r²SCAN run on ZrWSi (Pnma, orthorhombic) finished: bulk modulus = 200 GPa
r²SCAN+rVV10 run on AgZn₂GaTe₄ (I4̄2m, tetragonal) finished: binding energy of a hydrogen-like donor = 11.4 meV, orbital radius of a hydrogen-like donor = 56.9 Å, static permittivity that screens a point charge = 11.1
r²SCAN run on NaSi6N4 (Cc) finished: formation energy = -0.81 eV/atom
band alignment in G0W0 (on r²SCAN's bands) run on Ga11N11HF (Pmn21), (010) surface finished: ionisation energy by G0W0 = 9.09 eV, electron affinity by G0W0 = 5.39 eV
r²SCAN run on LiBa₂Ag₁₆ (R3m, rhombohedral), (0001) surface plane finished: surface energy = 0.78 J/m2
r²SCAN run on LiCa₆LaTi₈O₂₄ (Pm, monoclinic), (010) surface plane finished: ionization potential = 5.00 eV
a search for surface states (r²SCAN) run on luzonite-type In₀.₂₅Ga₀.₇₅N finished: computed reach of empty surface states into the gap = 0.00 eV, computed reach of filled surface states into the gap = 0.12 eV, computed part of the gap that surface states fill = 0.12 eV
r²SCAN run on full-Heusler Co₂ZrSn finished: bulk modulus = 162 GPa
PET-MAD corrected by r²SCAN+U, by classical dynamics run on Ba2In2O5 (Ama2), element: O, temperature: 1200, vacancies: 2 finished: log10 of O's tracer diffusion coefficient (or its upper limit) at 1200 K with 2% of its sites empty, in dynamics under a potential corrected by DFT = -6.08 cm²/s, log ionic conductivity of O (or its upper limit) at 1200 K with 2% of its sites empty = -0.61 log₁₀ of S/cm, activation energy of O's diffusion with 2% of its sites empty, in dynamics under a potential corrected by DFT = 0.70 eV
r²SCAN run on calcium metagermanate (I4₁/a, tetragonal), (110) surface plane finished: surface energy = 1.47 J/m2
GGA-PBEsol run on SrLaAlGeO₆ (P4mm, tetragonal), (201) surface plane finished: surface energy = 1.42 J/m2
r²SCAN+D4 run on ordered WTe₀.₂₅S₁.₇₅ (R3m, rhombohedral) finished: bulk modulus = 50 GPa
r²SCAN+rVV10, against HSE06's band edges run on Ba2PtTiO6 (Fm-3m), K on Ba's site finished: dopant acceptor level above the valence-band top = 0.28 eV, defect's deepest level, from the nearer band edge = 0.28 eV
r²SCAN+rVV10 run on In3Al3SiS8 (C2) finished: magnetic moment = 0.00 μB/atom
r²SCAN+rVV10 run on Ba₅Ge₃O (P4/ncc, tetragonal), (102) surface plane finished: surface energy = 0.61 J/m2
r²SCAN run on Tl₂WO₆ (P321, trigonal) finished: formation energy = -1.43 eV/atom